Relaxed structures from a DFT study of CH4 adsorbed on Ru/Si-terminated CsCl-type RuSi(110) precovered with 8.2 CH3 per nm²

They can include metastable forms and reference structures, such as a clean host or a free molecule. Learned potentials proposed many of the starting structures, and made any amorphous part.

A slab (C9H28Ru32Si32), relaxed in rev-vdW-DF2 with the first 32 atoms held:
101
Lattice="10.1525 0 0 -3.3842 9.5719 0 0 0 25" pbc="T T F"
Ru 0.846 1.196 6
Si 3.384 1.196 6
Ru 5.922 1.196 6
Si 8.46 1.196 6
Si 0 3.59 6
Ru 2.538 3.59 6
Si 5.076 3.59 6
Ru 7.614 3.59 6
Ru -0.846 5.982 6
Si 1.692 5.982 6
Ru 4.23 5.982 6
Si 6.768 5.982 6
Si -1.692 8.375 6
Ru 0.846 8.375 6
Si 3.384 8.375 6
Ru 5.922 8.375 6
Si 0 0 8.072
Ru 2.538 0 8.072
Si 5.076 0 8.072
Ru 7.614 0 8.072
Ru -0.846 2.393 8.072
Si 1.692 2.393 8.072
Ru 4.23 2.393 8.072
Si 6.768 2.393 8.072
Si -1.692 4.786 8.072
Ru 0.846 4.786 8.072
Si 3.384 4.786 8.072
Ru 5.922 4.786 8.072
Ru -2.538 7.179 8.072
Si 0 7.179 8.072
Ru 2.538 7.179 8.072
Si 5.076 7.179 8.072
Ru 5.926 1.196 9.997
Ru 7.67 3.597 10.048
Ru 0.789 8.369 10.047
Ru 0.845 1.196 10.096
Ru 2.518 3.625 10.126
Ru -0.845 5.982 10.097
Ru 5.941 8.338 10.129
Si 3.434 1.176 10.222
Si 8.409 1.216 10.227
Si 5.104 3.541 10.172
Si -0.012 3.594 10.229
Si 6.79 5.934 10.195
Si 1.671 6.026 10.196
Ru 4.23 5.981 10.166
Si -1.68 8.369 10.229
Si 3.353 8.421 10.171
Ru 7.51 0.066 12.116
Ru 4.324 2.319 12.11
Ru 5.971 4.624 12.105
Ru 2.48 7.338 12.101
Ru 2.488 0.045 12.24
Ru -0.801 2.348 12.239
Si 1.709 2.427 12.154
Si 8.401 4.672 12.199
Ru 0.828 4.867 12.222
Si 3.257 4.869 12.233
Si 5.215 7.089 12.213
Ru 7.637 7.091 12.222
Si 0.057 7.291 12.198
Si 6.751 9.54 12.151
Si 5.021 0.052 12.992
Si 6.809 2.328 12.987
C 4.12 4.446 13.918
C 4.345 7.606 13.862
H 3.262 7.351 14.048
H 5.22 4.649 14.064
H 4.461 8.694 14.106
H 3.952 3.389 14.22
C 2.194 0.182 14.401
C -0.518 2.213 14.401
C 0.932 5.057 14.395
C 7.523 6.906 14.395
H 1.131 0.192 14.657
H 0.545 2.213 14.662
H 3.627 5.065 14.686
H 1.492 5.952 14.703
H 6.938 6.028 14.708
H 4.884 7.08 14.668
H 2.656 1.09 14.809
H 9.179 1.3 14.805
H 1.402 4.171 14.84
H -0.089 5.142 14.793
H -1.613 6.795 14.797
H 7.077 7.806 14.836
C 6.652 2.582 14.895
H -0.98 3.085 14.873
H -0.738 8.876 14.873
C 1.784 9.366 14.9
H 5.605 2.556 15.222
H 7.073 3.561 15.173
H 1.359 8.388 15.175
H 2.829 9.389 15.233
H 4.624 0.563 15.464
H 7.196 1.813 15.458
H 2.927 6.079 16.915
H 4.717 5.968 17.029
H 3.905 7.562 17.149
C 3.825 6.495 17.39
H 3.749 6.372 18.477

A slab (C9H28Ru32Si32), relaxed in rev-vdW-DF2 with the first 32 atoms held:
101
Lattice="10.1525 0 0 -3.3842 9.5719 0 0 0 25" pbc="T T F"
Ru 0.846 1.196 6
Si 3.384 1.196 6
Ru 5.922 1.196 6
Si 8.46 1.196 6
Si 0 3.59 6
Ru 2.538 3.59 6
Si 5.076 3.59 6
Ru 7.614 3.59 6
Ru -0.846 5.982 6
Si 1.692 5.982 6
Ru 4.23 5.982 6
Si 6.768 5.982 6
Si -1.692 8.375 6
Ru 0.846 8.375 6
Si 3.384 8.375 6
Ru 5.922 8.375 6
Si 0 0 8.072
Ru 2.538 0 8.072
Si 5.076 0 8.072
Ru 7.614 0 8.072
Ru -0.846 2.393 8.072
Si 1.692 2.393 8.072
Ru 4.23 2.393 8.072
Si 6.768 2.393 8.072
Si -1.692 4.786 8.072
Ru 0.846 4.786 8.072
Si 3.384 4.786 8.072
Ru 5.922 4.786 8.072
Ru -2.538 7.179 8.072
Si 0 7.179 8.072
Ru 2.538 7.179 8.072
Si 5.076 7.179 8.072
Ru 5.908 1.194 9.973
Ru 7.649 3.616 10.017
Ru 0.882 1.18 10.101
Si 8.43 1.227 10.146
Ru 2.539 3.63 10.12
Si 5.113 3.554 10.148
Ru -0.839 5.982 10.098
Ru 0.807 8.352 10.064
Si 3.449 1.171 10.226
Si -0.009 3.607 10.186
Si 1.687 6.032 10.226
Ru 4.222 6.025 10.15
Si 6.789 5.973 10.185
Si -1.658 8.376 10.239
Si 3.35 8.425 10.208
Ru 5.966 8.373 10.175
Ru 7.486 0.18 12.066
Ru 4.371 2.35 12.108
Si 1.682 2.432 12.109
Ru 9.258 2.398 12.074
Ru 5.965 4.693 12.059
Ru 2.56 0.087 12.245
Si 8.417 4.689 12.182
Ru 0.829 4.819 12.225
Si 3.278 4.803 12.23
Ru -2.488 7.101 12.231
Si 0.086 7.307 12.236
Ru 2.534 7.304 12.168
Si 5.17 7.128 12.308
Si -3.29 9.452 12.291
Si 6.793 2.452 12.888
Si 5.112 0.069 13.011
C 9.321 0.538 13.858
C 4.043 4.114 13.89
H 8.226 0.308 13.983
H 4.05 2.984 14.019
H 9.417 1.636 14.089
H 3.181 7.169 14.123
C 4.315 7.182 14.064
H 5.056 4.453 14.189
C 2.26 0.559 14.372
C 0.825 4.834 14.409
C 7.599 6.931 14.406
H 1.39 1.187 14.599
H 4.61 8.084 14.605
H 9.806 0.047 14.72
H 3.344 4.445 14.677
H 7.083 6.014 14.727
H 4.628 6.313 14.653
H 3.13 1.089 14.769
C 6.958 2.684 14.805
H 1.137 3.864 14.82
H -0.188 5.05 14.779
H 1.497 5.619 14.789
H -1.523 6.894 14.791
H 7.089 7.785 14.872
H -1.232 9.174 14.899
C 1.867 9.455 14.928
H 7.596 3.558 15.011
H 2.894 9.199 15.224
H 7.413 1.813 15.298
H 5.986 2.853 15.291
H 1.202 8.646 15.27
H 4.977 0.797 15.472
H -0.288 2.718 16.625
H 0.787 1.349 17.051
H 9.167 1.199 17.274
C -0.13 1.885 17.322
H -0.038 2.278 18.341

A slab (C9H28Ru32Si32), relaxed in rev-vdW-DF2 with the first 32 atoms held:
101
Lattice="10.1525 0 0 -3.3842 9.5719 0 0 0 25" pbc="T T F"
Ru 0.846 1.196 6
Si 3.384 1.196 6
Ru 5.922 1.196 6
Si 8.46 1.196 6
Si 0 3.59 6
Ru 2.538 3.59 6
Si 5.076 3.59 6
Ru 7.614 3.59 6
Ru -0.846 5.982 6
Si 1.692 5.982 6
Ru 4.23 5.982 6
Si 6.768 5.982 6
Si -1.692 8.375 6
Ru 0.846 8.375 6
Si 3.384 8.375 6
Ru 5.922 8.375 6
Si 0 0 8.072
Ru 2.538 0 8.072
Si 5.076 0 8.072
Ru 7.614 0 8.072
Ru -0.846 2.393 8.072
Si 1.692 2.393 8.072
Ru 4.23 2.393 8.072
Si 6.768 2.393 8.072
Si -1.692 4.786 8.072
Ru 0.846 4.786 8.072
Si 3.384 4.786 8.072
Ru 5.922 4.786 8.072
Ru -2.538 7.179 8.072
Si 0 7.179 8.072
Ru 2.538 7.179 8.072
Si 5.076 7.179 8.072
Ru 5.919 1.197 9.996
Ru 7.672 3.596 10.047
Ru 0.791 8.368 10.048
Ru 0.848 1.197 10.095
Ru 2.52 3.627 10.129
Ru -0.848 5.984 10.097
Ru 5.943 8.341 10.125
Si 3.435 1.177 10.226
Si 8.412 1.218 10.22
Si 5.107 3.544 10.171
Si -0.012 3.595 10.229
Si 6.788 5.939 10.197
Si 1.671 6.031 10.195
Ru 4.231 5.985 10.166
Si -1.681 8.37 10.228
Si 3.357 8.424 10.173
Ru 7.523 0.075 12.108
Ru 4.333 2.326 12.115
Ru 5.979 4.627 12.101
Ru 2.491 7.341 12.106
Ru 2.493 0.043 12.237
Ru -0.795 2.348 12.239
Si 1.711 2.425 12.151
Si 8.403 4.675 12.197
Ru 0.824 4.875 12.22
Si 3.248 4.874 12.217
Si 5.199 7.1 12.24
Ru 7.63 7.098 12.222
Si 0.058 7.292 12.197
Si 6.752 9.538 12.154
Si 5.037 0.064 12.984
Si 6.826 2.343 12.988
C 4.116 4.363 13.871
C 4.344 7.51 13.934
H 3.997 3.277 14.117
H 5.199 4.615 14.052
H 3.244 7.313 14.076
H 4.516 8.564 14.239
C 2.212 0.173 14.398
C -0.497 2.212 14.402
C 0.929 5.065 14.391
C 7.529 6.905 14.394
H 1.15 0.181 14.662
H 0.567 2.204 14.657
H 3.578 4.892 14.676
H 1.518 5.939 14.707
H 6.964 6.015 14.706
H 4.837 6.884 14.697
H 2.676 1.085 14.797
H 9.195 1.303 14.811
H 1.37 4.162 14.831
H -0.089 5.18 14.791
H -1.602 6.815 14.79
H 7.065 7.794 14.84
C 6.679 2.598 14.897
H -0.949 3.09 14.873
H -0.714 8.871 14.869
C 1.81 9.386 14.892
H 5.634 2.57 15.23
H 7.101 3.577 15.172
H 1.389 8.408 15.173
H 2.856 9.412 15.22
H 4.651 0.585 15.455
H 7.226 1.831 15.459
H 2.805 2.408 16.739
H 4.199 3.481 17.096
H 2.527 4.133 17.129
C 3.153 3.257 17.34
H 3.077 3.002 18.403

A slab (C9H28Ru32Si32), relaxed in rev-vdW-DF2 with the first 32 atoms held:
101
Lattice="10.1525 0 0 -3.3842 9.5719 0 0 0 25" pbc="T T F"
Ru 0.846 1.196 6
Si 3.384 1.196 6
Ru 5.922 1.196 6
Si 8.46 1.196 6
Si 0 3.59 6
Ru 2.538 3.59 6
Si 5.076 3.59 6
Ru 7.614 3.59 6
Ru -0.846 5.982 6
Si 1.692 5.982 6
Ru 4.23 5.982 6
Si 6.768 5.982 6
Si -1.692 8.375 6
Ru 0.846 8.375 6
Si 3.384 8.375 6
Ru 5.922 8.375 6
Si 0 0 8.072
Ru 2.538 0 8.072
Si 5.076 0 8.072
Ru 7.614 0 8.072
Ru -0.846 2.393 8.072
Si 1.692 2.393 8.072
Ru 4.23 2.393 8.072
Si 6.768 2.393 8.072
Si -1.692 4.786 8.072
Ru 0.846 4.786 8.072
Si 3.384 4.786 8.072
Ru 5.922 4.786 8.072
Ru -2.538 7.179 8.072
Si 0 7.179 8.072
Ru 2.538 7.179 8.072
Si 5.076 7.179 8.072
Ru 5.925 1.196 9.996
Ru 7.67 3.597 10.048
Ru 0.789 8.369 10.047
Ru 0.845 1.196 10.096
Ru 2.518 3.625 10.127
Ru -0.845 5.982 10.097
Ru 5.941 8.338 10.129
Si 3.434 1.176 10.222
Si 8.409 1.216 10.226
Si 5.104 3.541 10.172
Si -0.012 3.594 10.229
Si 6.79 5.935 10.195
Si 1.671 6.027 10.196
Ru 4.23 5.981 10.166
Si -1.68 8.369 10.229
Si 3.354 8.421 10.171
Ru 7.511 0.067 12.115
Ru 4.325 2.32 12.11
Ru 5.972 4.624 12.105
Ru 2.481 7.338 12.102
Ru 2.489 0.045 12.239
Ru -0.8 2.347 12.239
Si 1.709 2.427 12.154
Si 8.401 4.672 12.199
Ru 0.827 4.867 12.222
Si 3.256 4.869 12.231
Si 5.213 7.09 12.216
Ru 7.636 7.092 12.222
Si 0.057 7.291 12.198
Si 6.751 9.54 12.151
Si 5.023 0.054 12.99
Si 6.811 2.33 12.987
C 4.119 4.436 13.913
C 4.345 7.595 13.872
H 5.217 4.646 14.063
H 3.26 7.345 14.052
H 4.467 8.679 14.122
H 3.957 3.376 14.208
C 2.197 0.181 14.402
C -0.516 2.212 14.401
C 0.93 5.058 14.394
C 7.524 6.906 14.395
H 1.133 0.189 14.658
H 0.547 2.211 14.661
H 3.621 5.046 14.685
H 1.492 5.95 14.703
H 6.941 6.027 14.707
H 4.879 7.057 14.673
H 2.657 1.09 14.809
H 9.181 1.299 14.806
H 1.399 4.17 14.838
H -0.091 5.143 14.793
H -1.611 6.797 14.796
H 7.075 7.805 14.837
C 6.655 2.585 14.895
H -0.976 3.085 14.873
H -0.734 8.876 14.873
C 1.788 9.369 14.899
H 5.609 2.559 15.224
H 7.077 3.564 15.172
H 1.365 8.39 15.175
H 2.833 9.394 15.231
H 4.627 0.566 15.462
H 7.2 1.816 15.459
H 2.833 5.824 16.973
H 4.624 5.929 17.058
H 3.632 7.423 17.089
C 3.681 6.373 17.401
H 3.635 6.316 18.495

A slab (C9H28Ru32Si32), relaxed in rev-vdW-DF2 with the first 32 atoms held:
101
Lattice="10.1525 0 0 -3.3842 9.5719 0 0 0 25" pbc="T T F"
Ru 0.846 1.196 6
Si 3.384 1.196 6
Ru 5.922 1.196 6
Si 8.46 1.196 6
Si 0 3.59 6
Ru 2.538 3.59 6
Si 5.076 3.59 6
Ru 7.614 3.59 6
Ru -0.846 5.982 6
Si 1.692 5.982 6
Ru 4.23 5.982 6
Si 6.768 5.982 6
Si -1.692 8.375 6
Ru 0.846 8.375 6
Si 3.384 8.375 6
Ru 5.922 8.375 6
Si 0 0 8.072
Ru 2.538 0 8.072
Si 5.076 0 8.072
Ru 7.614 0 8.072
Ru -0.846 2.393 8.072
Si 1.692 2.393 8.072
Ru 4.23 2.393 8.072
Si 6.768 2.393 8.072
Si -1.692 4.786 8.072
Ru 0.846 4.786 8.072
Si 3.384 4.786 8.072
Ru 5.922 4.786 8.072
Ru -2.538 7.179 8.072
Si 0 7.179 8.072
Ru 2.538 7.179 8.072
Si 5.076 7.179 8.072
Ru 5.925 1.196 9.996
Ru 7.67 3.597 10.048
Ru 0.789 8.369 10.047
Ru 0.845 1.196 10.096
Ru 2.518 3.625 10.126
Ru -0.845 5.982 10.097
Ru 5.941 8.338 10.129
Si 3.434 1.176 10.222
Si 8.409 1.216 10.227
Si 5.104 3.541 10.172
Si -0.012 3.594 10.229
Si 6.79 5.934 10.195
Si 1.671 6.026 10.196
Ru 4.23 5.981 10.166
Si -1.68 8.369 10.229
Si 3.353 8.421 10.171
Ru 7.511 0.066 12.116
Ru 4.324 2.319 12.11
Ru 5.971 4.624 12.105
Ru 2.481 7.338 12.101
Ru 2.488 0.045 12.24
Ru -0.801 2.348 12.239
Si 1.709 2.427 12.154
Si 8.401 4.672 12.199
Ru 0.828 4.867 12.222
Si 3.257 4.869 12.233
Si 5.214 7.089 12.214
Ru 7.637 7.091 12.222
Si 0.057 7.291 12.198
Si 6.75 9.54 12.151
Si 5.021 0.052 12.991
Si 6.809 2.329 12.987
C 4.119 4.444 13.918
C 4.345 7.603 13.865
H 3.261 7.35 14.049
H 5.219 4.648 14.064
H 4.463 8.69 14.111
H 3.953 3.386 14.218
C 2.195 0.182 14.402
C -0.517 2.213 14.401
C 0.931 5.058 14.394
C 7.523 6.906 14.395
H 1.131 0.191 14.658
H 0.546 2.213 14.662
H 3.626 5.061 14.687
H 1.492 5.952 14.703
H 6.939 6.028 14.708
H 4.882 7.074 14.67
H 2.656 1.091 14.809
H 9.179 1.3 14.806
H 1.401 4.172 14.84
H -0.09 5.143 14.793
H -1.612 6.796 14.797
H 7.076 7.806 14.836
C 6.653 2.583 14.895
H -0.979 3.086 14.873
H -0.737 8.877 14.873
C 1.785 9.367 14.899
H 5.607 2.557 15.223
H 7.074 3.562 15.173
H 1.361 8.389 15.175
H 2.83 9.39 15.232
H 4.625 0.564 15.463
H 7.197 1.813 15.458
H 2.891 6.008 16.931
H 4.684 5.986 17.048
H 3.794 7.542 17.13
C 3.766 6.478 17.396
H 3.695 6.378 18.485
